{"compound": "O vacancy near the Al2O3/In-terminated InP(001) interface", "system": "4.6 Å into the amorphous Al2O3 from interface 1, the upper cation-terminated (001) face of InP against Al2O3, at a site bonded to 3 Al", "method": "HISS", "remark": "one site in one model; one charge is only metastable; a charge may be bound only by the small cell; the same calculation in HSE06 missed its lab check", "transition level above valence band of InP (+1/0) [eV]": 3.07}
{"compound": "interstitial H near the HfO2/InP(001) interface, the InP being In-terminated", "system": "6.2 Å into the InP from interface 2, the lower cation-terminated (001) face of InP against HfO2, bonded to 1 P at charge +1, bonded to 1 In at charge -1", "method": "hybrid DFT (HSE06)", "remark": "one site in one model; a metastable level; its depth differs with its charge; this method missed its lab check", "transition level above valence band of InP (0/-1) [eV]": 0.94, "transition level below conduction band of InP (0/-1) [eV]": 0.38, "transition level above valence band of amorphous HfO2 (0/-1) [eV]": 2.46, "transition level below conduction band of amorphous HfO2 (0/-1) [eV]": 3.10}